DFT results

trigonal Sn₃Ge₂S₁₀ in P-3m1; rVV10 (remark: without LO-TO splitting); ω_max(Γ) 348 cm^-1
tetragonal MgY₂Cd in P4mm; PBEsol (remark: without LO-TO splitting); ω_max(Γ) 202 cm^-1
trigonal Mg₂CdHgTe₄ in P3m1; r2SCAN (remark: without LO-TO splitting); ω_max(Γ) 266 cm^-1
trigonal CsGaNH in P3m1; PET-OMat-S (machine-learned potential) (remark: without LO-TO splitting); ω_max(Γ) 1584 cm^-1
WPtCd in P4/nmm, -3% biaxial strain in the (001) plane; HSE06 (remark: without LO-TO splitting); ω_max(Γ) 230 cm^-1
monoclinic HgSbO₂F in P2₁/m; rVV10 (remark: without LO-TO splitting); ω_max(Γ) 575 cm^-1
rhombohedral YZnAsS in R-3m; rVV10 (remark: without LO-TO splitting); ω_max(Γ) 300 cm^-1
tetragonal Zn₃SnTe₄ in I-42m; PBEsol (remark: without LO-TO splitting); ω_max(Γ) 185 cm^-1